DFT results

[SevenNet-l3i5 (machine-learned potential)] tetragonal Ag1 In2 Mg2 Pd1 Zr2 in P-4m2: lowest q = 0 optical phonon frequency ν_opt (minus sign if imaginary) = -33.88 cm^-1
[PBEsol] tetragonal Pd1 Sc5 Sn4 in P4/mmm: lowest q = 0 optical phonon frequency ν_opt (minus sign if imaginary) = 38.05 cm^-1
[vdW-DF2] CSe2 in Pa-3, at 1.5 GPa: lowest q = 0 optical phonon frequency ν_opt (minus sign if imaginary) = 30.24 cm^-1
[PBEsol] tetragonal Ag3 Ga2 S6 Tl1 in I-4: lowest q = 0 optical phonon frequency ν_opt (minus sign if imaginary) = 29.91 cm^-1
[PET-OMat-S (machine-learned potential)] hexagonal Ge2 In1 La6 in P-62m: lowest q = 0 optical phonon frequency ν_opt (minus sign if imaginary) = 43.23 cm^-1
[PET-OMat-S (machine-learned potential)] monoclinic Mo1 Ni1 Pt3 in C2/c: lowest q = 0 optical phonon frequency ν_opt (minus sign if imaginary) = 63.35 cm^-1
[PET-MAD-S 1.6+D3(BJ) (machine-learned potential)] hexagonal C3 N1 Sc5 in P6_3mc: lowest q = 0 optical phonon frequency ν_opt (minus sign if imaginary) = 62.19 cm^-1
[SevenNet-0 (machine-learned potential)] trigonal Be1 Hg4 Mg1 Se6 in P3m1: lowest q = 0 optical phonon frequency ν_opt (minus sign if imaginary) = 15.12 cm^-1